Calculated properties

Formula  Symmetry  Case  expt.  Functional  Remark  Result
LaYO2Te  I4mm  (100)-oriented surface, thickness t = 6.0 Å  -  r2SCAN+rVV10  -  surface energy 1.5 J/m²
BaCa3Se4  P4/mmm  (110) surface, 9.2 Å film  -  DFT-HSE06  -  surface energy 0.3 J/m²
Nb-V-Rh-In compound Nb3VRh4In2  Amm2  -  -  PET-MAD-S 1.6 (machine-learned potential)  -  transverse speed of sound in a polycrystal 2.074 km/s; elastic Debye temperature 274.6 K
Sr6Rh2Ag  P-31m  (11-20) surface, 7.4 Å film  -  DFT-HSE06  -  work function 2.6 eV
Ca-Pt-Pd-Ga compound CaPtPdGa2  P4/nmm  -  -  DFT (LDA)  -  density of states within about 0.2 eV of the Fermi level 0.463 states/eV per atom
PtAu3  R-3m  (11-20) surface, 7.1 Å film  -  DFT-PBEsol  -  work function 5.1 eV
BaMg2S3 (barium magnesium sulfide)  Immm  (010)-oriented surface, thickness t = 12.9 Å  -  DFT-HSE06  -  mean distance to the nearest neighbour 2.590 Å; distance between the film's outermost nuclei 10.69 Å; shortest distance between two atoms 2.421 Å
Ca-Ga-Al compound Ca2Ga2Al5  P4/mmm  neutral Al vacancy (12-fold site), 36-atom host supercell, chemical potentials taken from the elemental phases  -  DFT-PBEsol  -  defect formation energy 0.5 eV
Nb3B2 (niobium boride)  P4/mbm  Ti-for-Nb substitution (6-fold site), site fraction 1/18  -  PET-MAD-S 1.6 (machine-learned potential)  -  substitution energy 0.0 eV
ZnTe (zinc telluride)  P6422  -  ZnTe (sphalerite, F-43m): band gap 2.2 eV  TASK  -  computed widest gap near the Fermi level 1.564 eV; computed gap between filled and empty levels 1.564 eV
Nb-Pt compound Nb2Pt  P4/nmm  -  -  DFT-r2SCAN  -  density of states within about 0.4 eV of the Fermi level 0.802 states/eV per atom; shear modulus (Hill average) 62.27 GPa; Young's modulus (Hill average) 169.8 GPa; elastic constant C11 275.6 GPa; elastic constant C12 184.0 GPa; elastic constant C13 154.0 GPa
CrPt5P (chromium platinum phosphide)  P4/mmm  Sb-for-Cr substitution, site fraction 1/4  -  AM05  -  density of states within about 0.4 eV of the Fermi level 0.653 states/eV per atom; spin polarisation near the Fermi level 59.40 %; net spin moment of the cell 11.11 μB; largest spin moment on one atom 3.210 μB
SrMnZrN3 (strontium manganese zirconium nitride)  -  (110) film, roughly 9 angstroms thick, using the ordered phase's crystallographic axes  -  HISS  -  computed band gap 1.6 eV
Y3Au2Ga  P4/mmm  (110) surface, 7.5 Å film  -  SG4  doubtful: it includes the strain energy of another functional's geometry  surface energy 1.2 J/m²
VCrCl4I2  C2/m  -  -  optPBE-vdW  not the ground state  energy of formation -1.2 eV per atom
Ta-Mo compound TaMo2  P-3m1  W-for-Mo substitution (next to 2 Mo and 6 Ta), site fraction 1/24  -  DFT-HSE06  -  density of states within about 0.4 eV of the Fermi level 0.433 states/eV per atom